Q: What does DFT (r2SCAN) give for an O atom (bonded to 1 Ga and 2 Zn; 2.72 Å from the defect) at interstitial H (charge -1; as H on metal; nearest metals Zn at 1.7 Å, Zn at 1.7 Å, In at 2.6 Å, Ga at 3.3 Å and Zn at 3.3 Å) in non-crystalline InGaZnO4 (remark: not checked against measurements; a learned potential made the glass; usually not the lowest form at this charge; without the cell's charged background, about 0.2 eV higher per unit of positive charge; with the core hole its sign may differ)?
A: The initial-state O 1s core-level shift (CLS) from the mean O binding energy in the defect-free film is -0.41 eV and the change in the atom's initial-state O 1s binding energy on introducing the defect is -0.23 eV.